MgV₂Ru₃ [No. 123] / r²SCAN / Bader volume averaged over Mg sites: 5.2 Å^3 / Bader volume averaged over V sites: 9.1 Å^3 / Bader volume averaged over Ru sites: 20.0 Å^3
NaH₂ICl₈ [No. 12] / r2SCAN+rVV10 / Bader volume averaged over Na sites: 9.3 Å^3 / Bader volume averaged over H sites: 3.9 Å^3 / Bader volume averaged over I sites: 16.9 Å^3 / Bader volume averaged over Cl sites: 32.3 Å^3
La6PdTe5 [C2/m] / r2SCAN+rVV10 / Bader volume averaged over La sites: 24.5 Å^3 / Bader volume averaged over Pd sites: 37.3 Å^3 / Bader volume averaged over Te sites: 42.1 Å^3
B1 LiH / r²SCAN / Bader volume averaged over Li sites: 3.4 Å^3 / Bader volume averaged over H sites: 12.7 Å^3
Li4Ca3Si2N6 [C2/m] / r²SCAN / Bader volume averaged over Li sites: 3.0 Å^3 / Bader volume averaged over Ca sites: 12.4 Å^3 / Bader volume averaged over Si sites: 3.4 Å^3 / Bader volume averaged over N sites: 18.4 Å^3
Mg₅TiZn₆ [No. 65] / r²SCAN / Bader volume averaged over Mg sites: 6.3 Å^3 / Bader volume averaged over Ti sites: 12.7 Å^3 / Bader volume averaged over Zn sites: 26.3 Å^3
NpPN [No. 63] / r²SCAN / Bader volume averaged over Np sites: 17.1 Å^3 / Bader volume averaged over P sites: 19.6 Å^3 / Bader volume averaged over N sites: 11.1 Å^3
CrMn₅Co₆ [No. 71] / r²SCAN / Bader volume averaged over Cr sites: 10.5 Å^3 / Bader volume averaged over Mn sites: 10.9 Å^3 / Bader volume averaged over Co sites: 12.7 Å^3
LiBaAs [No. 187] / r2SCAN+rVV10 / Bader volume averaged over Li sites: 4.0 Å^3 / Bader volume averaged over Ba sites: 30.3 Å^3 / Bader volume averaged over As sites: 46.0 Å^3
CsNa₄Br₅ [No. 12] / r2SCAN+rVV10 / Bader volume averaged over Cs sites: 38.4 Å^3 / Bader volume averaged over Na sites: 10.1 Å^3 / Bader volume averaged over Br sites: 44.6 Å^3
NdCuGe₂ [No. 63] / r²SCAN / Bader volume averaged over Nd sites: 20.4 Å^3 / Bader volume averaged over Cu sites: 14.5 Å^3 / Bader volume averaged over Ge sites: 21.1 Å^3
Ba₃In₂O₅Te [No. 123] / r²SCAN / Bader volume averaged over Ba sites: 24.5 Å^3 / Bader volume averaged over In sites: 12.9 Å^3 / Bader volume averaged over O sites: 14.7 Å^3 / Bader volume averaged over Te sites: 45.1 Å^3